Calculations on substitutional ruthenium on the iron site (RuFe) (next to 4 Fe, 2 Ni, 2 Pd and 4 Pt) in NiPdPtFe3 in Amm2 (substituted fraction x = 1/18) with PBEsol yield a substitutional energy of 0.7 eV.
Calculations on As substituting for Bi in Bi2Pd in I4/mmm (under -1.2% of biaxial strain in the (001) plane, 1 in 18) with MACE-MPA-0 (machine-learned potential) (remark: doubtful: it includes the strain energy of another functional's geometry) yield a substitutional energy of 0.2 eV.
Calculations on Zn substituting for Mg in ilmenite-type MgGeO3 in R-3 (1 in 8) with PET-OMat-S (machine-learned potential) yield a substitutional energy of 2.8 eV.
With PBE+D3, we obtain for N substituting for O (site 3 of 3) in beta-Ga2O3 in C2/m (1 in 18) (remark: doubtful: it includes the strain energy of another functional's geometry) a substitutional energy of 4.5 eV.
With optB88-vdW, we obtain for substitutional zirconium on the titanium site (ZrTi) in MoTi in Pm-3m (substituted fraction x = 1/16) (remark: doubtful: it includes the strain energy of another functional's geometry) a substitutional energy of 0.4 eV.
Calculations on substitutional aluminum on the silicon site (AlSi) (site 1 of 3) in TiSi3C4 in P3m1 (substituted fraction x = 1/12) with PET-OMAD-S (machine-learned potential) yield a substitutional energy of 1.5 eV.
Calculations on substitutional bismuth on the tin site (BiSn) in ordered Si0.5Ge0.375Sn0.125 in R3m (substituted fraction x = 1/4) with LDA yield a substitutional energy of 1.1 eV.
With vdW-DF-C09, we obtain for substitutional arsenic on the selenium site (AsSe) (site 3 of 6) in Sn3HfS2Se6 in P3m1 (substituted fraction x = 1/18) (remark: doubtful: it includes the strain energy of another functional's geometry) a substitutional energy of 2.0 eV.
With PET-OMat-S+D3(BJ) (machine-learned potential), we obtain for substitutional lead on the indium site (PbIn) in GaInSSe in R3m (substituted fraction x = 1/7) a substitutional energy of 1.0 eV.
Calculations on Al substituting for Ni in YNi2Si2 in I4/mmm (1 in 10) with PBE yield a substitutional energy of 0.7 eV.
With r2SCAN, we obtain for V substituting for Zr in HfZrN2 in P-6m2 (1 in 9) a substitutional energy of 2.2 eV.
With SevenNet-0 (machine-learned potential), we obtain for substitutional mercury on the aluminum site (HgAl) in calcite-type aluminium orthoborate (substituted fraction x = 1/8) a substitutional energy of 7.9 eV.
Calculations on Al substituting for Si in 3C-SiC in F-43m (1 in 27) with PBE (remark: doubtful: it includes the strain energy of another functional's geometry) yield a substitutional energy of 1.7 eV.
Calculations on substitutional gallium on the aluminum site (GaAl) (6-fold site) in Al3S4 in I41/amd (substituted fraction x = 1/12) with PBE (remark: doubtful: it includes the strain energy of another functional's geometry) yield a substitutional energy of 0.6 eV.
Calculations on substitutional manganese on the silicon site (MnSi) (site 4 of 6) in Si6Ge5Sn in P3m1 (substituted fraction x = 1/18) with PET-OMat-S (machine-learned potential) yield a substitutional energy of 1.5 eV.
Calculations on substitutional arsenic on the sulfur site (AsS) in Pb3S2Se in P-3m1 (substituted fraction x = 1/8) with PBEsol (remark: doubtful) yield a substitutional energy of 1.5 eV.